DFT results

| formula | symmetry | system | functional | remark | result |
|---|---|---|---|---|---|
| gas-phase protonolysis TS for RhF6 + CH3CH2OH → Rh(CH3CH2O)F5 + HF | - | quartet path | ωB97X-D3(BJ) | - | forming H–F bond length 0.94 Å; MBO of the forming H–F bond 0.92 |
| reaction Rh(cod)(Cp)* → Rh(cyclo[CH2CH2CHCHCH2CHCHCH])(Cp)* + H* on Rh(211) precovered with 7.3 CO per nm² | - | 1.78 nm² cell, cod: 1,5-cyclooctadiene | harmonic transition-state theory on optB88-vdW//rev-vdW-DF2 | the same calculation in rev-vdW-DF2 missed its lab check on clean surfaces' barriers; the barrier may be far too high, as the path may not begin at the reactant's lowest pose; may be too fast, as any rise to the separated fragments isn't counted | common logarithm of the reaction probability per surface collision from the gas phase at 300 °C, layer blocking not included 0.0 |
| GaN (gallium nitride) | - | Mn_Ga-N_i pair, charge +1, spin 2, about Cs symmetry, nucleus: N with 1 N at 1.27 Å, 1 Mn at 1.83 Å and 1 Ga at 1.89 Å, part of the defect, 1.83 Å from the atom with the most spin | DD-PBE0 on HSE06 geometries | a state with opposed spins is lower; not HSE06's ground state | ¹⁴N Fermi contact hyperfine constant 3.65 MHz; ¹⁴N anisotropic hyperfine constant b (A∥ = a + 2b) 5.79 MHz; C_Q(¹⁴N) -1.51 MHz; Voronoi spin population of the atom 0.359 electrons |
| GaF3(01-12) + 1 GaF3 unit | - | reaction Ga* + 3 F* + 2 CH3OH(g) → GaF(OCH3)2(g) + 2 HF(g) at the added Ga atom (originally bonded to 6 F), 2.01 nm² cell | HSE06-D3(BJ)//r2SCAN+rVV10 | r2SCAN+rVV10 missed its lab check on which materials etch | overall reaction energy, normalized per atom removed 2.94 eV |
| AlN (aluminum nitride) | - | Ga_Al-O_N pair, charge 0, spin 1/2, about Cs symmetry | PBEsol on HSE06 geometries | this charge is never the stable one | integrated spin density summed over all Al sites 0.18 electrons; integrated spin density summed over all Ga sites 0.34 electrons; integrated spin density summed over all N sites 0.33 electrons; integrated spin density summed over all O sites 0.15 electrons |
| reaction of Ru(CH2CHCHCH2)(CO)3 gas with 4 HCHO gas to form solid ruthenium, 2 C2H2(g), 7 CO(g) and 5 H2(g) | - | - | ωB97M(2) with measured sublimation enthalpies | the same calculation in ωB97M-V missed its lab check | ΔH_rxn(298 K) 5.91 eV |
| amorphous Ga-Zn oxide (Ga:Zn = 1:5) | - | O atom (neighbours Ga at 1.80 Å (which has 3 O), Zn at 2.06 Å (4 O), Zn at 2.11 Å (4 O), Zn at 2.16 Å (4 O); 2.41 Å from the defect) at an O vacancy (charge +2; the missing O was bonded to 2 Ga and 1 Zn; nearest metals Ga at 1.9 Å, Zn at 2.2 Å, Zn at 3.3 Å, Zn at 3.5 Å and Zn at 3.5 Å), 1 eV broadening, energy scale calibrated to ZnO's measured peak | r2SCAN with half a core hole | such values missed their lab check; a learned potential made the glass; includes a lasting rearrangement of the glass | energy position of peak 5 of 5 in the O K-edge X-ray absorption near-edge structure 544.3 eV |
| TaN (tantalum nitride) | P-6m2 | Cd diffusing by the vacancy mechanism, on Ta's site, paired with a vacancy of Ta | RPBE on r2SCAN geometries | the same calculation in r2SCAN missed its lab check | activation energy for diffusion with a frozen-in vacancy concentration 2.85 eV |
| a-Si3N4 surface at coverages of 4.3 nm⁻² for NH2 and 4.3 nm⁻² for NH | - | N atom (in a molecule with no bond to the surface; bonded to 2 H and C; accepting an H bond from N, donating 2 H bonds to N) of intact adsorbed aniline, coverage 0.86 per nm² | r2SCAN ΔSCF on r2SCAN+rVV10 geometries | not checked against measurements; one small patch, and a learned potential made the glass; the surface is metastable, as it has a lower form | N 1s binding energy shift relative to N bonded to 2 H and C in gas-phase aniline -2.45 eV; initial-state part of the N 1s shift (relative to N bonded to 2 H and C in gaseous aniline) -0.98 eV; final-state (screening) part of the N 1s shift (relative to N bonded to 2 H and C in gaseous aniline) -1.47 eV |
| the transition state of the gas-phase protolysis W(OH)2F4 + H2O → W(OH)3F3 + HF | - | singlet path | ωB97X-D3(BJ) | - | imaginary frequency ν‡ (absolute value) 423 cm^-1; Σq_Hirshfeld (atoms of reactant 1) -0.08 e |
| monoclinic hafnium oxide | - | Mg_Hf-Cu_i pair, charge +2, spin 1/2, about C1 symmetry, nucleus: O with 3 Hf at 2.05 to 2.14 Å, 2.64 Å from the atom with the most spin | hybrid DFT (HSE06) | - | isotropic hyperfine parameter a for ¹⁷O -11.4 MHz; axial component of the ¹⁷O hyperfine tensor, (A∥ − A_iso)/2 -13.6 MHz; e²qQ/h for ¹⁷O -1.17 MHz; η 0.84; Voronoi spin population of the atom 0.077 electrons; s contribution to the site's PAW-sphere spin magnetisation 0.002 electrons |
| low-cristobalite SiO2 (101) facet carrying trimethylsilyloxy groups at 2.4/nm² and OH at 2.4/nm² | - | C atom (in a molecule with no bond to the surface; bonded to 3 H and O) of intact adsorbed Hf(MeCp)2Me(OMe), coverage 0.61 per nm² | PBEsol ΔSCF on r2SCAN+rVV10 geometries | not checked against measurements; one of several forms of this termination | core-level C 1s binding-energy shift (relative to C bonded to 3 H and O in gaseous Hf(MeCp)2Me(OMe)) -1.39 eV |